Calculated properties

- Hf on Pd's site in amorphous Pd80Si20, mean over sites: PBEsol on r²SCAN geometries (remark: not checked against measurements; a learned potential made the glass; some hops differ from the host atom's; sites were chosen for an easy hop of the host's atom) binding energy to a neighboring Pd vacancy (positive = attractive) 0.02 eV